Calculated properties

An O atom (bonded to 2 In and 1 Ga; to 1 In and 2 Ga without the defect; 2.80 Å from the defect) at an O vacancy holding one H (charge +1; as H on metal; the missing O was bonded to 1 In and 2 Ga; nearest metals Ga at 1.6 Å, In at 2.3 Å, Ga at 2.7 Å, Ga at 2.9 Å and Ga at 3.2 Å) in amorphous In-Ga oxide (In:Ga = 1:5) was studied in LAK on r2SCAN geometries (remark: such values missed their lab check; a learned potential made the glass; includes a lasting rearrangement of the glass), where its quadrupole coupling C_Q of ¹⁷O equals 4.38 MHz. Within r²SCAN, an O atom (bonded to 2 Ga and 1 Zn; 3.07 Å from the defect) at interstitial H (charge +1; as a hydroxyl; nearest metals Ga at 2.3 Å, Ga at 2.4 Å, Ga at 2.6 Å, Zn at 2.6 Å and Zn at 3.0 Å) in amorphous Ga-Zn oxide (Ga:Zn = 2:1) (remark: such values missed their lab check; a learned potential made the glass) is found to have a quadrupole coupling C_Q of ¹⁷O of 5.47 MHz and a field-gradient asymmetry η of 0.16. Within LAK on r2SCAN geometries, an O atom (bonded to 1 In and 2 Ga; 2.75 Å from the defect) at an O vacancy holding one H (charge -1; as H on metal; the missing O was bonded to 2 Ga; nearest metals Ga at 1.4 Å, Ga at 1.7 Å, Ga at 2.6 Å, In at 2.9 Å and In at 3.5 Å) in amorphous ternary oxide containing indium and gallium in a mole ratio of 1 to 2 (remark: such values missed their lab check; a learned potential made the glass; metals trap two of the electrons, and in HSE06 such forms are almost never as stable as charge +1) is found to have a quadrupole coupling C_Q of ¹⁷O of 4.99 MHz.